First-principles data

Formula, Functional, Result
fluorite-type NiSi₂(110)/cubic ScAs(100) junction, r²SCAN+rVV10, work of separation 1.10 J/m²; shortest distance across 2.50 Å; contact potential 0.336 eV
tetragonal Si₃Ge(112) [diamond structure (110)]/trigonal Mg₃Nb₆O₁₁(11-20) junction, r²SCAN+rVV10, work of separation 1.75 J/m²; shortest distance across 1.70 Å
"β-Al₁.₂₅Ga₀.₇₅O₃/β-AlGaO₃ heterojunction, strained to β-Al₁.₂₅Ga₀.₇₅O₃ (−201)", a dielectric-dependent hybrid with spin–orbit coupling, electron barrier from the first layer into the second -0.219 eV; calculated first layer's gap 6.70 eV; calculated second layer's gap 6.39 eV
"ZnSe₀.₆₈₇₅Te₀.₃₁₂₅/In₀.₆₂₅Ga₀.₃₇₅P heterojunction, strained to In₀.₆₂₅Ga₀.₃₇₅P (110)", HSE06 with spin–orbit coupling, hole barrier from the first layer into the second 0.0289 eV; calculated first layer's gap 1.88 eV; calculated second layer's gap 1.72 eV
"hexagonal YGa₂(0001)/hexagonal CdSe(0001)B junction, fit 3", r²SCAN+rVV10, shortest distance across 2.94 Å; interface dipole -1.79 eV
"bcc Nb(110)/tetragonal NbTe₄(110) junction, fit 2", r²SCAN+rVV10, work of separation 2.36 J/m²; shortest distance across 2.71 Å; contact potential 0.670 eV
cubic HfN(100)/scheelite CaWO₄(001) junction, r²SCAN+rVV10, shortest distance across 1.98 Å; interface dipole -1.34 eV
C2/c Nb2O5(001) on P63/mmc AgAlO2(11-20), r²SCAN+rVV10, work of separation 1.13 J/m²; shortest distance across 1.91 Å; interface dipole 1.78 eV
"sulvanite-type Cu₃TaTe₄(100)/cubic BaSnO₃(110) junction, fit 3", r²SCAN+rVV10, work of separation 0.663 J/m²; shortest distance across 1.89 Å; interface dipole -0.0950 eV
Rh(111)/ilmenite-type MgTiO₃(0001), r²SCAN+rVV10 with HSE06 band edges, electron barrier 2.16 eV
Dy/AlAs(110), r²SCAN, interface energy -3.20 J/m²
"Pm-3m ScPt3(100) on Pm-3m YPt3(100), fit 2", r²SCAN+rVV10, work of separation 5.24 J/m²; shortest distance across 2.78 Å; contact potential -0.887 eV
Fm-3m MgS(100) on P4mm BaTiO3(100), r²SCAN+rVV10, work of separation 0.657 J/m²; shortest distance across 2.17 Å; interface dipole 0.216 eV
"PbTiO₃/CaHfO₃ heterojunction, strained to AgNbO₃ (001)", a dielectric-dependent hybrid with spin–orbit coupling, hole barrier from the first layer into the second 1.39 eV; calculated first layer's gap 2.46 eV; calculated second layer's gap 6.72 eV
"tetragonal Sn(100)/hcp Lu(0001) junction, fit 2", r²SCAN+rVV10, work of separation 2.61 J/m²; shortest distance across 2.97 Å; contact potential 0.479 eV
P63/mmc InSe(0001) on Ia-3 Y2O3(110), r²SCAN+rVV10 with HSE06 band edges, valence offset (film less substrate) 0.734 eV; conduction offset (film less substrate) -3.82 eV